Within HSE06+D3(BJ), a Ga_{Te}^{0} center (site 1 of 4) in InGa3Te2Se2 (space group P3m1, no. 156) (vs. pure elements, 48 atoms/cell) (remark: doubtful: it includes the strain energy of another functional's geometry) is found to have a formation energy of 2.71 eV. Within HISS, the Hf3Zn2 (101) surface (space group P4/mmm, no. 123) (6.3-Å-thick slab) is found to have a DOS near E_F (about ±0.2 eV) of 0.659 states/eV per atom. Within DFT (r2SCAN), a Sr_{Ca} center in CaMgAl4 (space group F-43m, no. 216) (1 out of 8) is found to have a ΔE_sub of 0.43 eV. A Ru_{Ga} center in zinc-blende gallium(III) nitride (space group F-43m, no. 216) (1 out of 16) was studied in DFT (r2SCAN), where its unit cell dimension a equals 4.514 Å, its average distance from the dopant site to its 4 nearest neighbors equals 2.015 Å and its change in cell volume per atom equals 1.107 %. the LiMnIrO6 (11-20) surface (space group P312, no. 149) (5.0-Å-thick slab) was studied in PET-OMat-S (machine-learned potential), where its γ_surf equals 0.72 J/m². the TiVMo2N4 (11-20) surface (space group P-6m2, no. 187) (7.0-Å-thick slab) was studied in hybrid DFT (HSE06), where its DOS near E_F (about ±0.2 eV) equals 0.379 states/eV per atom. the AuBi (110) surface (space group Fm-3m, no. 225) (10.3-Å-thick slab) was studied in DFT (PBEsol), where its DOS near E_F (about ±0.2 eV) equals 0.622 states/eV per atom. Within HISS, a N_{O} center (next to 2 Ta) in Sr3Ta2TiO9 (space group P-3m1, no. 164) (x_N = 3.7%) is found to have a DOS near E_F (about ±0.4 eV) of 0.179 states/eV per atom. Within hybrid DFT (HSE06), KRbCoF6 (space group F-43m, no. 216) (remark: doubtful: the run may have ended in a false, metastable or unconverged electronic or spin state) is found to have a largest on-site spin moment of 0.907 μB. Within optB88-vdW, a Zn_{Ta} center in tantalum tetratelluride (space group C2/c, no. 15) (1 out of 6) is found to have a calculated E_LUMO − E_HOMO of 0.000 eV. Li5CuO4 (space group C2/m, no. 12) was studied in TM (remark: doubtful: it includes the strain energy of another functional's geometry), where its formation energy from the elements equals -1.62 eV/atom. the Mn3Ge2 (10-11) surface (space group R-3m, no. 166) (12.6-Å-thick slab) was studied in DFT (r2SCAN) (remark: doubtful), where its γ_surf equals 1.23 J/m².